a mean-field microkinetic model on r2SCAN+rVV10//rev-vdW-DF2 (worse than guessing on published processes) run on thermal ALD growth of IrSi on the Si-terminated IrSi(011) surface (indexed with b < a < c) from sequential pulses of Ir(acac)(CO)2 and then Si2H6, doses: 10 Pa for 2 s then 100 Pa for 10 s, with 5 s purges, acac: acetylacetonate (remark: this model missed its lab check; growth from the precursor alone may be false; the precursor already loosens a ligand as it lands; the model has no sink for the precursor's carbon, so any that stays limits growth; saturation is unsure, as dense layers rebuild the surface; self-limited growth, off the film's composition, with solid SiO2 favoured; growth that counts as self-limited may still rise with the dose) finished: net Ir growth per cycle (300 °C) = 0.77 atoms/nm², net Si growth per cycle (300 °C) = 1.3 atoms/nm², net Ir growth per cycle (400 °C) = 14 atoms/nm², net Si growth per cycle (400 °C) = 24 atoms/nm²
a mean-field microkinetic model on rev-vdW-DF2 (worse than guessing on published processes) run on Ir deposition on an Ir(111) substrate by thermal ALD with sequential exposures to IrCl(CO)3 and then O2, doses: 10 Pa for 2 s then 100 Pa for 10 s, with 5 s purges (remark: this model missed its lab check; the model has no sink for the precursor's carbon, so any that stays limits growth; no growth of Ir, with solid IrO2 favoured; that may be false, as this functional puts deposition too far uphill) finished: net Ir growth per cycle (100 °C) = 0.00 atoms/nm²